Simulation summary

Compound & Space group & Method & Remark & Formation energy [eV per atom] \\
\hline
NbPt$_5$Zn$_2$ & I4/mmm & DFT-PBEsol & - & -0.6 \\
Mg$_2$Pt$_9$Pd & P4/mmm & DFT-HSE06 & - & -0.5 \\
ordered Si$_{0.125}$Ge$_{0.875}$N$_2$ & R-3 & PET-OMat-S (machine-learned potential) & - & 0.1 \\
Ta$_2$RhNi$_8$ & C2/m & DFT-HSE06 & doubtful: it includes the strain energy of another functional's geometry & -0.2 \\
Ge$_4$Sn$_2$SeTe$_5$ & P3m1 & DFT-HSE06 & doubtful: it includes the strain energy of another functional's geometry & -0.1 \\
LaHI$_2$ & R3m & DFT-PBEsol & doubtful: it includes the strain energy of another functional's geometry & -1.7 \\
NbSi$_7$C$_3$Ge$_5$ & R3m & DFT-HSE06 & doubtful: it includes the strain energy of another functional's geometry & 0.4 \\
TiNbCo2Si4 & P-4m2 & DFT-r2SCAN & - & -0.3 \\